Calculated properties

Formula  System  Functional  Remark  Onset of the O K-edge absorption (where the cross-section reaches 0.25 Mb) [eV]  Centroid of the O K-edge absorption (over 528 to 548 eV) [eV]  Peak energy of the O K-edge absorption (the only peak) [eV]
InGaZnO₄ (amorphous, low density, 5.24 g/cm³)  O atom (neighbours Ga at 1.83 Å (which has 4 O), Ga at 1.83 Å (4 O), Zn at 2.03 Å (4 O)), defect-free quenched configuration #4, spectral broadening 1 eV, measured ZnO peak used as the energy calibration standard  LAK with a full core hole on r2SCAN geometries  such values missed their lab check; a learned potential made the glass  532.13  538.71  535.5